Calculated properties

clean Cr₂O₃(01-12) slab, reaction Cr* + NbCl5(g) → [1 Nb in Cr's place, with 2 Cl adsorbed]* + CrCl3(g) at a top Cr atom (originally bonded to 5 O), 1.32 nm² slab cell; ωB97M-V//r2SCAN+rVV10 (remark: not checked against measurements); ΔE_rxn of the conversion: -1.62 eV
bare bixbyite Sc2O3(111), reaction Sc* + NbCl5(g) → [1 Nb in Sc's place, with 2 Cl adsorbed]* + ScCl3(g) at a top Sc atom (originally bonded to 5 O), 1.67 nm² cell; rev-vdW-DF2//r2SCAN+rVV10 (remark: not checked against measurements); ΔE_rxn of the conversion: -2.92 eV
bare rutile TiO2(110), reaction Ti* + 2 B(CH3)3(g) → [2 B in Ti's place, with 2 CH3 adsorbed]* + Ti(CH3)4(g) at a top Ti atom (originally bonded to 5 O), 1.15 nm² cell; RPBE//r2SCAN+rVV10 (remark: not checked against measurements; a state may be metastable; sensitive to the slab's thickness); ΔE_rxn of the conversion: 2.94 eV
amorphous SiO₂ with a free OH coverage of 1.4 per nm², reaction Si* + GeCl4(g) → [1 Ge in Si's place]* + SiCl4(g) at a top Si atom (originally bonded to 4 O), 1.45 nm² slab cell; RPBE//r2SCAN+rVV10 (remark: not checked against measurements; one patch of a glass that a learned potential made; the site is in a strained three-membered ring; the surface is metastable, as it has a lower form); ΔE_rxn of the conversion: 1.58 eV